Computed values

According to transition-state theory on HSE06-D3(BJ)//r2SCAN+rVV10, H2O adsorbed on a full inhibitor layer of butylphosphonic acid (bound by BuPO3H2 + OH* → PC4H10O3* + H2O; 0.7 per nm²) on methylated amorphous SiO2 (a model of SiOCH), with 2.8 Si-CH3 and 1.4 OH per nm² (1.45 nm² cell, gas at 10 Pa) (remark: r2SCAN+rVV10 missed its lab check on layers' densities and losses; one patch of a glass that a learned potential made; the slab may have a lower form) has a log10 θeq of the intact molecule at 250 °C, neglecting reactions of -7.2.